First-principles data

## C6H6 adsorbed on Mo(110) precovered with 11.4 O per nm², 1.75 nm² cell
RPBE//rev-vdW-DF2 results
remark: the same calculation in rev-vdW-DF2 missed its lab check on clean surfaces; the layer has a lower arrangement that the search missed; the clean surface's cell may differ in width
change in adsorption energy relative to the clean surface (positive = weaker binding): 2.03 eV

## N2O adsorbed on Ru(0001) precovered with 7.9 CO per nm², 1.02 nm² cell
optB88-vdW//rev-vdW-DF2 results
remark: the same calculation in rev-vdW-DF2 missed its lab check on clean surfaces; an adsorbed state may be short-lived
change in adsorption energy relative to the clean surface (positive = weaker binding): 0.43 eV